With r2SCAN, we obtain for PtPdBa$_2$Te$_2$ (Pc) a Hill shear modulus of 24.91 GPa, a Young's modulus E in the Hill approximation of 65.69 GPa, a maximum zone-centre vibrational frequency of the computational cell of 161.2 cm^-1, a mixing energy relative to BaPdTe and BaPtTe in the I41md structure of 1.346 meV/atom, a Poisson's ratio (Voigt–Reuss–Hill average) of 0.318 and a longitudinal sound velocity v$_l$ (polycrystalline) of 3.454 km/s.

With r2SCAN, we obtain for PtRhTi (P6$_3$/mmc) a volume of 14.7 Å³/atom.

With r2SCAN, we obtain for AuK$_5$I$_4$ (C2/m) (remark: without LO-TO splitting) a highest Γ-point phonon frequency of 125 cm^-1.

Calculations on CaPb2Br2Cl4 (Cm) with rVV10 yield a v$_t$ (polycrystal) of 1.351 km/s and a Debye temperature from elastic constants of 143.1 K.

Calculations on HgZn4Se2Te3 (R3m) (+1.2% uniaxial strain along [11-20]) with GW (G0W0@r²SCAN) yield a calculated energy gap of 0.65 eV.

Calculations on IrCa$_2$Si (Amm2) with PBEsol yield a volume of 23.5 Å³/atom.

Calculations on beta-cristobalite SiO2 (I-42d) (+3% shear strain between [110] and [001]) with Tersoff (force field) yield a minimum optical phonon frequency ω$_{min}$ at the Γ point (imaginary modes negative) of 139.3 cm^-1.

Calculations on full-Heusler GaRu$_2$Nb with r2SCAN yield a volume of 14.6 Å³/atom.